Fe-Al-Sn compound Fe₂AlSn [P4/nmm] by r2SCAN (remark: the magnetic order is undecided) → net spin moment 1.2 Bohr magnetons per atom
lanthanum titanium rhenium oxide (La₈Ti₅ReO₂₄) [R3̄] by r²SCAN+U → net spin moment 0.0 Bohr magnetons per atom
V2Co3RhGa2 [Pn-3m] by r2SCAN → net spin moment 0.5 Bohr magnetons per atom
Ba₂Ag₂PbBi₂Te₄ [P3̄m1] by r²SCAN+rVV10 → net spin moment 0.0 Bohr magnetons per atom
Ni3Mo8N12 [C2/m] by r2SCAN (remark: the magnetic order is undecided) → net spin moment 0.1 Bohr magnetons per atom
CaLaTiNbO₆ [Cc] by r2SCAN → net spin moment 0.0 Bohr magnetons per atom
GaMoSbSe₅ [P1̄] by r²SCAN+rVV10 → net spin moment 0.0 Bohr magnetons per atom
AlH3 [R-3c] by r2SCAN → net spin moment 0.0 Bohr magnetons per atom
CuMgNi2O4 [I4/mcm] by HSE06 → net spin moment 0.0 Bohr magnetons per atom
yttrium carbide (Y₅C) [P6̄m2] by r2SCAN → net spin moment 0.1 Bohr magnetons per atom
copper gold vanadium oxide (CuAuVO₅) [Cmme] by r²SCAN+U → net spin moment 0.0 Bohr magnetons per atom
PdTaBO₆ [P2/m] by r2SCAN → net spin moment 0.0 Bohr magnetons per atom
Na14LaTcSi4O20 [I-4] by r2SCAN → net spin moment 0.0 Bohr magnetons per atom
Ca3Mo2O7 [Cc] by r²SCAN+U → net spin moment 0.0 Bohr magnetons per atom
Bi2ZnZrO6 [P-3m1] by r²SCAN+rVV10 → net spin moment 0.0 Bohr magnetons per atom
tin niobium selenide (SnNbSe₄) [P312] by r²SCAN+rVV10 (remark: the magnetic order is undecided) → net spin moment 0.1 Bohr magnetons per atom
Sr2Cu3Co2N3 [P4/nmm] by r2SCAN (remark: the magnetic order is undecided) → net spin moment 0.0 Bohr magnetons per atom
LiY₂ZrON₃ [R3m] by r²SCAN+rVV10 → net spin moment 0.0 Bohr magnetons per atom
LiY [Fd-3m] by r2SCAN → net spin moment 0.0 Bohr magnetons per atom
ordered CoIn₀.₅Al₀.₅O₃ [P6₃/mcm] by r²SCAN+U → net spin moment 0.0 Bohr magnetons per atom
HfO(C₂O₄) [Pnma] by r²SCAN+rVV10 → net spin moment 0.0 Bohr magnetons per atom
strontium copper fluoride (SrCuF₄) [I4/mcm] by r2SCAN → net spin moment 0.0 Bohr magnetons per atom
sodium iron selenide (NaFeSe₂) [Fddd] by r2SCAN → net spin moment 0.0 Bohr magnetons per atom
cesium thallium indium sulfide (Cs₂TlInS₄) [I4̄] by HSE06 → net spin moment 0.0 Bohr magnetons per atom